Computed values

GGA-PBEsol gives scandium yttrium gallium nitride (Sc2YGaN4) [C2/m] a polycrystalline transverse sound velocity of 4.573 km/s and a Debye characteristic temperature from elastic data of 667.6 K.
r²SCAN predicts that manganese nickel sulfide (MnNi3S4) [P-43m] (-2.25% biaxial (110) strain at constant perpendicular cell length) has a nearest-neighbor distance averaged over all atoms of 2.149 angstrom, a minimum distance from Mn to its nearest neighbors of 2.140 angstrom and a longest Mn–neighbour distance in the first coordination sphere of 2.141 angstrom.
MACE-MPA-0 (machine-learned potential) predicts that Sn4Ge2Si3C3 [P1] has an E_f of 0.57 eV per atom.
rVV10 gives Mo2ReS5Te [Cm] a calculated energy band gap of 0.00 eV.
MACE-MPA-0 (machine-learned potential) predicts that PtRhSi [F-43m] has a minimum optical phonon frequency ω_min at the Γ point (imaginary modes negative) of 202.1 cm⁻¹.
GGA-PBEsol gives RbYIn2Cl6 [R3] a single-crystal elastic constant C13 of 11.26 GPa, a single-crystal elastic constant C33 of 12.00 GPa, a single-crystal elastic constant C44 of 5.25 GPa, a Hill-averaged Poisson ratio of 0.404, a longitudinal sound speed in the polycrystalline material of 2.419 km/s and a polycrystalline transverse sound velocity of 0.970 km/s.
r²SCAN gives hafnium tantalum titanium silicide (HfTaTiSi6) [P2] a mean distance between the titanium site and the 10 closest atoms of 2.704 angstrom.
r²SCAN predicts that ordered InP0.8Sb0.2 [Cm] has a V/N of 27.4 Å3/atom.
BEEF-vdW gives Al5N2P3 [Imm2] a V/N of 16.0 Å3/atom.
r²SCAN+D3(BJ) gives sodium cadmium chloride (Na2CdCl4) [Cmmm] a total (electronic + ionic) dielectric constant of 5.2.
WC predicts that the Ba-Sr-Cu compound BaSrCu [I4mm] has a calculated energy band gap of 0.00 eV.
PET-MAD-S 1.6 (machine-learned potential) gives Ti3WCu2 [P4/mmm] a V/N of 14.8 Å3/atom.
BEEF-vdW predicts that Al2S2Se [Imm2] has a V/N of 23.5 Å3/atom.
PET-OMat-S (machine-learned potential) predicts that the Y-Co-Sn compound YCo4Sn [Cmmm] has a V/N of 15.5 Å3/atom.
B3LYP predicts that magnesium lead tin telluride (MgPb3SnTe5) [R3m] has a V/N of 34.5 Å3/atom.
HSEsol gives scandium indium oxide (Sc6In2O) [Fm-3m] a mean density of states in a window of roughly ±0.2 eV centred on EF of 0.855 states/eV per atom.
PET-OMat-S (machine-learned potential) gives GaAlNAs [P-4m2] a minimum optical phonon frequency ω_min at the Γ point (imaginary modes negative) of 64.03 cm⁻¹.
GGA-PBEsol gives half-Heusler GeHfPt [F-43m] an E_f of -0.98 eV per atom.
GGA-PBEsol gives cesium potassium indium iodide (Cs2KInI4) [P2/m] a minimum optical phonon frequency ω_min at the Γ point (imaginary modes negative) of 19.46 cm⁻¹, an average high-frequency dielectric constant of 3.603 and an orientationally averaged refractive index in the long-wavelength limit of 1.898.
r²SCAN gives Mg2Zn3Se4Te [R3m] (-1.2% uniaxial strain along [1-100]) a minimum optical phonon frequency ω_min at the Γ point (imaginary modes negative) of 28.30 cm⁻¹.
GGA-PBEsol predicts that ordered CdS0.8Se0.2 [Cm] has an E_f of -0.63 eV per atom.
GGA-PBEsol gives Ag2AsAuSe4 [I-4] an E_f of 0.02 eV per atom.
DFT-LDA predicts that LaNRu2Si2 [I4/mmm] has an E_f of -1.03 eV per atom.
DFT-LDA gives Br6CaCsSb [P312] a conduction-band effective mass of 0.77 m_e.
MS-B86bl gives ordered Ga0.25Al0.75P0.5Sb0.5 [P-4m2] (+1% [001] uniaxial strain) an energy difference ΔE with respect to the unstrained lattice of -0.333 meV per atom and a longitudinal stress in uniaxial tension (+) or compression (−) of 0.698 GPa.
r²SCAN predicts that SrPtPdZn [R3m] has a calculated energy band gap of 0.00 eV.
GGA-PBEsol gives S2SeZn3 [P3m1] ((0001)-plane biaxial strain: +1.5%) an energy difference ΔE with respect to the unstrained lattice of 3.806 meV per atom and a mean in-plane stress σ∥ (positive = tensile) of 2.130 GPa.
SevenNet-0 (machine-learned potential) predicts that yttrium gold oxide (YAuO2) [R-3m] has a V/N of 17.1 Å3/atom.
PET-OMat-S (machine-learned potential) predicts that Hf3GeO8 [Pmmm] has an isotropic average of the lattice thermal conductivity tensor at 300 K of 10.21 W/(m K) and an average lattice thermal conductivity of the isotopically pure crystal at 300 K of 10.26 W/(m K).
HSE gives 27R-CSi (+2% [0001] uniaxial strain) a calculated minimum direct band gap of 4.218 eV. Experimentally, unstrained CSi (3C, F-43m) has a smallest direct gap of 6.0 eV (298 K).
BEEF-vdW predicts that strontium scandium niobium oxide (Sr2ScNbO6) [Fm-3m] (remark: without LO-TO splitting) has a highest-frequency Γ mode without LO–TO splitting of 816 cm⁻¹.
r²SCAN gives Al3As5In3P [P3m1] (remark: without LO-TO splitting) a highest-frequency Γ mode without LO–TO splitting of 431 cm⁻¹.